Simulation summary

Ti6PdIn [Pm-3], Au substituting for Pd, 1 in 4 | r2SCAN-L (remark: doubtful: it includes the strain energy of another functional's geometry) | substitutional energy -0.14 eV
(100)-oriented La2Ni2Ga surface [Cmmm], film thickness 9.8 Å | HSEsol+SOC (remark: doubtful: it includes the strain energy of another functional's geometry) | specific surface energy 1.22 J m⁻²
Ca2Rh3Zn [R-3m], neutral Ca on the Zn site, 24-atom host supercell, chemical potentials taken from the elemental phases | PET-OMAD-S (machine-learned potential) | ΔEf 1.64 eV
SrCaCo4B4 [F222] | DFT-r2SCAN | volume 12.4 A^3/atom
Ta4MoSe10 [Cm], Bi incorporated on the Ta sublattice (site 3 of 4), 1 out of 12 | rVV10 | D(E) averaged from about 0.4 eV below to about 0.4 eV above EF 0.529 states/eV per atom
HfTaV2S8 [P2/m], ultrathin sheet, number of layers: 1 | DFT (LDA) | total magnetic moment per atom 0.21 μB per atom
La3Ir3Ga2 [P21/m], neutral La vacancy (8-fold site), 32 atoms per supercell | DFT-HSE06 | D(E) averaged from about 0.4 eV below to about 0.4 eV above EF 0.488 states/eV per atom
wolframite InTaO4 [P2/c] | r2SCANh | calculated largest Eg near the Fermi energy 5.146 eV | calculated HOMO-LUMO gap 5.146 eV